At the DFT (PBE) level, cubic SrZrO₃ (Pm-3m, cubic) (at 2.5 GPa) (remark: doubtful) shows a hole conductivity effective mass (directional harmonic mean) of 1.277 mₑ.

According to rev-vdW-DF2, monoclinic CaZnBr₄ (P2/m, monoclinic) has a hole conductivity effective mass (directional harmonic mean) of 0.898 mₑ.

According to DFT (PBEsol), cubic SiGe₃C₄ (P-43m, cubic) (uniaxial strain ∥ [001]: +2%) has a hole conductivity effective mass (directional harmonic mean) of 0.471 mₑ, a strain energy E_s of 3.920 meV atom⁻¹ and an axial stress under uniaxial loading (tensile positive) of 5.724 GPa.

At the GLLB-SC level, trigonal Ga₂AlN₃ (P-3m1, trigonal) (at 8 GPa) (remark: doubtful) shows a hole conductivity effective mass (directional harmonic mean) of 0.767 mₑ.

According to rev-vdW-DF2, SrGeS2 (Pmc21) has a hole conductivity effective mass (directional harmonic mean) of 0.475 mₑ.

At the DFT (PBEsol) level, rhombohedral SnSi₄C₅ (R3m, rhombohedral) (+3% strain along [11-20], no Poisson relaxation) shows a hole conductivity effective mass (directional harmonic mean) of 0.595 mₑ, a strain energy E_s of 12.60 meV atom⁻¹ and an axial stress under uniaxial loading (tensile positive) of 11.56 GPa.

At the PBEsol+U level, tetragonal HfZr₂TiSe₈ (P-42m, tetragonal) (remark: doubtful) shows a hole conductivity effective mass (directional harmonic mean) of 0.143 mₑ.

At the DFT (PBE) level, thortveitite-type Lu₂Si₂O₇ ((001)-plane biaxial strain: +1%) (remark: doubtful) shows a hole conductivity effective mass (directional harmonic mean) of 2.574 mₑ.

According to rev-vdW-DF2, orthorhombic Ga₂B₂N₃As (Pmm2, orthorhombic) (at 2 GPa) (remark: doubtful) has a hole conductivity effective mass (directional harmonic mean) of 1.147 mₑ.

At the GLLB-SC level, ZrP2S6 (Fdd2) shows a hole conductivity effective mass (directional harmonic mean) of 1.748 mₑ.

At the DFT (PBE) level, orthorhombic Ba₃Ti₂SnO₉ (Amm2, orthorhombic) (+2.4% strain along [001], no Poisson relaxation) (remark: doubtful) shows a hole conductivity effective mass (directional harmonic mean) of 1.483 mₑ.

According to DFT (PBEsol), tetragonal LuSi₂NbO₈ (I-4m2, tetragonal) has a hole conductivity effective mass (directional harmonic mean) of 2.332 mₑ.